| Crystal | Symmetry | Case | Theory | Remark | Result |
|---|---|---|---|---|---|
| a-InGaZnO4 (low density, 4.75 g/cc) | - | In atom (bonded to 5 O; 2.68 Å from the defect) at interstitial H (charge -1; as a hydroxyl; nearest metals Zn at 2.6 Å, In at 2.7 Å, Ga at 2.7 Å, Zn at 2.8 Å and Ga at 2.9 Å) | LAK on r2SCAN geometries | such values missed their lab check, which had only other elements; a learned potential made the glass; metals trap two of the electrons, and in HSE06 such forms are almost never as stable as charge +1; includes a lasting rearrangement of the glass | quadrupole coupling C_Q of ¹¹⁵In 124 MHz |
| H interstitial in amorphous In-Zn-O (In:Zn = 5:1) | - | sample #4, 174 atoms | HSE06 (relaxed in HSE06) + transition-state theory with r2SCAN prefactors | a learned potential made the glass; the activation energy is too high, to judge by measurements | log10 of the defect's diffusivity in cm²/s (charge +1, at 100 °C) -19.6; log10 of the defect's diffusivity in cm²/s (charge +1, at 200 °C) -15.9; log10 of the defect's diffusivity in cm²/s (charge +1, at 300 °C) -13.4; log10 of the defect's diffusivity in cm²/s (charge +1, at 400 °C) -11.6 |
| the transition state for diffusion of O into the Ir(111) surface | - | the most weakly bound atom of an adsorbed layer of 5.2 O atoms/nm² (3 per cell), with the others left on the surface, between its most stable site up to 2.15 Å deep and that 2.15 to 4.3 Å deep | rev-vdW-DF2 | - | height of O above the clean surface's top atoms -2.53 Å; distance from O to the nearest Ir 1.95 Å; distance from O to the nearest other O of the layer 4.68 Å; Bader charge of O -0.80 e |
| H-terminated Si0.5Ge0.5(100)-(2×1) surface with one H per dimer atom | - | etch step (*Ge)(*Si)SiF2 + HF(g) + H2O(g) → (*Si)SiF3 + *GeH + H2O(g) (HF breaking the Si-Ge back bond, with H2O as the proton's relay; once the site has reacted with 1 HF), Si site starting with two Si–F bonds (1.60, 1.60 Å), one Si–Si bond (2.35 Å) and one Si–Ge bond (2.38 Å), 1.22 nm² periodic cell | ωB97M-V//r2SCAN+rVV10 with a CCSD(T) cluster correction | r2SCAN+rVV10 missed its lab check on barriers; a lower path may exist; one random arrangement of the alloy | activation barrier (from the adsorbed state) 1.38 eV; transition-state energy (relative to the separated reactants) 0.67 eV; reverse barrier (from the adsorbed products) 1.79 eV |
| intermediate in the aqueous cleavage of the Sn-N bond of Sn(OH)3-NHSn(OH)3 (a cluster model of the oxidised surface of a nitride of Sn) by HF with H3O⁺ | - | 3 further explicit waters, etchant at 1 mol/L, its parts already together, a path on which the metal first binds the new group; at this point: with the bond whole and a new group other than water on the metal | B3LYP-D4/C-PCM | - | Sn-N distance (bond to the leaving group) 2.172 Å; Sn-F distance (new bond) 2.012 Å; angle between the new bond and the bond to the leaving group 87 degrees |
| GaN(0001)-(2×2)-Ga_ad, clean surface | - | reaction Al(CH3)3(g) → Al(CH3)2* + CH3* (dissociative adsorption; Al(CH3)2 goes to the Ga rest atom and CH3 to the Ga adatom) at an adatom and the nearest rest atom (bare Ga and bare Ga), 1.05 nm² supercell | RPBE//r2SCAN+rVV10 | r2SCAN+rVV10 missed its lab check on barriers; a higher saddle may lie on the way; the saddle covers only a later part of the step | activation barrier (from the start of the path) -0.06 eV; transition-state energy (relative to the separated reactants) -0.58 eV; reverse barrier 0.26 eV; overall barrier (largest rise from any state to a later one) 0.00 eV |
| cubic Ge | Fd-3m, No. 227 | recoil event initiated on the germanium sublattice, 144-atom simulation box at 0 K, one trajectory at recoil energy 17.2 eV, 4 bonded Ge neighbours, knock-on along [-1 -0.52 -0.09] at 43° to the direction towards one of them, Ge atom 3.8 Å forward along the recoil axis and 1.2 Å off it | r2SCAN molecular dynamics | - | time of the highest potential energy 161.1 fs; distance of the struck atom from its site (at the highest potential energy) 3.40 Å; closest Ge-Ge approach in the cell 1.93 Å |
| Ru(0001), with a quarter layer of O in hcp hollows (2×2) | - | C atom (in C6H18N3Si; bonded to 3 H and N; one of 6 alike) of reacted SiH(NMe2)3 (split into C6H18N3Si (on O) and H (on Ru)), coverage 0.99 per nm² | RPBE ΔSCF on r2SCAN+rVV10 geometries | not checked against measurements; other products may be lower; the hole is probably overscreened in this small cell | core-level C 1s binding-energy shift (relative to C bonded to 3 H and N in gaseous SiH(NMe2)3, after adding the adsorbate-free surface's work function) 0.21 eV |
| amorphous In-Ga-Zn oxide (In:Ga:Zn = 5:1:3) | - | O atom (neighbours Zn at 1.92 Å (which has 4 O), Ga at 1.94 Å (5 O), In at 2.19 Å (5 O), In at 2.35 Å (6 O); 3.21 Å from the defect) at an O vacancy (charge +2; the missing O was bonded to 1 Ga and 2 Zn; nearest metals Zn at 2.4 Å, Ga at 2.5 Å, Zn at 2.7 Å, Zn at 3.0 Å and Zn at 3.4 Å), 1 eV broadening, energy scale calibrated to ZnO's measured peak | LAK with a full core hole on r2SCAN geometries | not checked against measurements; a learned potential made the glass; includes a lasting rearrangement of the glass | peak cross-section of the O K-edge absorption (1st of 2 peaks) 0.99 Mb; peak cross-section of the O K-edge absorption (2nd of 2 peaks) 0.72 Mb |
| gaseous SiH | - | name: silylidyne radical | ωB97M-V//ωB97X-D3(BJ) | - | change in the cation's energy on relaxing from the neutral's geometry 0.00 eV; change in the anion's energy on relaxing from the neutral's geometry 0.00 eV |
| α-cristobalite SiO2(101) with 4.9 single silanols per nm² | - | Ti atom (bonded to 4 I, and to O of the surface) of intact adsorbed TiI4, coverage 0.61 per nm² | r2SCAN+rVV10 | - | shortest bond length Ti-I 2.58 Å; longest bond length Ti-I 2.64 Å; bond length Ti-O (to the surface) 2.26 Å; height above the adsorbate-free surface's top heavy atom 2.2 Å |
| the gas-phase dissociative electron attachment e⁻ + Hf(NH2)3(NMe2) → Hf(NH2)2(NMe2)⁻ + NH2 | - | - | ωB97M-V//ωB97X-D3(BJ) | not checked against measurements | thermochemical threshold energy at 0 K 4.42 eV |
| free-standing rock-salt (Fm-3m) MgO(100) slab with 8 cation layers | - | 2×2 cell, with 1 × (O replaced by 2 F) on each face per 35 Å² cell | r2SCAN+rVV10 | not checked against measurements; the k-mesh can miss a band edge | electron affinity (from the bulk band edge, mean of both faces) 1.28 eV |
| the reaction 6 Mo(s) + AlH3(N(CH3)3)(g) → 3 Mo2C(s) + AlN(s) + 6 H2(g) | - | - | r2SCAN+rVV10//rev-vdW-DF2 | this method missed its lab check, putting depositions too far uphill | electronic reaction energy -3.14 eV; reaction free energy with each gas at 1 bar (200 °C) -6.81 eV; reaction free energy with each gas at 1 bar (300 °C) -7.36 eV; reaction free energy with each gas at 1 bar (400 °C) -7.92 eV |
| Mg/La co-doped SrTiO3 perovskite (1 Mg replacing Ti and 2 La replacing Sr per 4 f.u.) | - | most favorable arrangement found, cell and ions relaxed, space group P1, referred to pseudo-cubic axes a ≤ b ≤ c | GGA-PBEsol | the same calculation in PBEsol on the r2SCAN+rVV10 structure missed its lab check | optical permittivity along a 5.63; optical permittivity along b 5.49; optical permittivity along c 5.52 |
| amorphous Si3N4 with 4.3×10¹⁴ cm⁻² NH2 and 4.3×10¹⁴ cm⁻² NH | - | reaction N-H* + Ge2H6 → N-GeH3* + GeH4, 1.16 nm² periodic slab, gas held at 10 Pa | transition-state theory on ωB97M-V//r2SCAN+rVV10 | not checked against measurements; its edge-sharing tetrahedra may be unusually reactive; one patch of a glass that a learned potential made; the slab has a lower form | Arrhenius activation energy of desorption of the gaseous product (250 °C) 0.26 eV; log10 of the rate constant of desorption of the gaseous product in s⁻¹ (250 °C) 11.9 |
| RuAl | Pm-3m | Li migration by the vacancy mechanism, on Ru's site, paired with a vacancy of Ru | RPBE on r2SCAN geometries | the same calculation in r2SCAN missed its lab check; an upper bound | activation energy of diffusion at a fixed vacancy concentration 1.92 eV |
| isolated slab with 5 metal-atom layers built from bulk ferroelectric Pca21 HfO2 in the (111) orientation | - | polar axis along c, 1 H2O adsorbed on each surface and 1 H⁺ transferred from the positive to the negative surface per 45 Å² cell | PBEsol on r2SCAN+rVV10 geometries | not checked against measurements; sensitive to the arrangement of H | vacuum level at the polarization's positive face minus that at its negative face 0.63 eV |
| 4H-SiC | - | complex of an O-for-C substitution and a vacancy on the C sublattice, 4H polytype, charge +1, spin 1/2, on the hexagonal site of C and the quasi-cubic site of C, about Cs symmetry, nucleus: Si with 4 C at 1.88 to 1.90 Å, 3.06 Å from the atom with the most spin, mean of 2 alike | HSE | - | net spin on the atom (in its Voronoi cell) 0.015 electrons; net s spin on the atom (in its PAW sphere) 0.003 electrons; net p spin on the atom (in its PAW sphere) 0.006 electrons; net d spin on the atom (in its PAW sphere) 0.003 electrons |
| extra Na atom in H-free amorphous silicon oxycarbide with 9% C | - | EF halfway between the valence and conduction band edges | r²SCAN | not checked against measurements; the glass is a bond-switching model | most stable charge state 1 e |
| fluorite-type CoSi2 | Fm-3m, No. 225 | after r2SCAN structural relaxation | HSE | - | mean Fermi velocity 9.97 ×10⁵ m/s |
| non-crystalline In–Ga–Zn oxide with [In]:[Ga]:[Zn] = 4:2:3 | - | O atom (bonded to 1 In, 1 Ga and 2 Zn; to 1 In, 1 Ga and 1 Zn without the defect; 2.94 Å from the defect) at an O vacancy holding one H (charge -1; as H on metal; the missing O was bonded to 2 In and 2 Ga; nearest metals In at 1.5 Å, Zn at 1.7 Å, In at 2.3 Å, Ga at 2.8 Å and Ga at 3.7 Å) | r²SCAN | not checked against measurements; a learned potential made the glass; metals trap two of the electrons, and in HSE06 such forms are almost never as stable as charge +1; without the cell's charged background, about 0.2 eV higher per unit of positive charge; with the core hole its sign may differ | initial-state O 1s binding-energy shift (relative to its element's mean in the defect-free film) 0.05 eV; initial-state O 1s binding-energy shift (relative to the same atom without the defect) 0.33 eV |
| hydroxyl-covered monoclinic ZrO2(-111) with 4.5 bridged OH groups per nm² | - | band of the O-H stretch of OH bonded to two Zr (the higher in wavenumber of 2 such; one mode per cell) at the reacting site after the step O-H* + MoO2Cl2 → O-MoO2Cl* + HCl, 1.3 nm² surface cell | GGA-PBEsol | the product may have lower forms | mean length of the stretching bonds 0.969 Å |
| [Cr(C4H4O6)(H2O)4]+ in aqueous media | - | octahedral, quartet, ligand bound by 1 alcohol O and 1 carboxyl O, protonated at alcohol O and carboxyl O; ligand, in any protonation state: L-tartrate | ωB97M-V/SMD//B3LYP-D4 with 12 explicit outer waters | - | total intrinsic atomic orbital charge on the outer waters 0.42 e |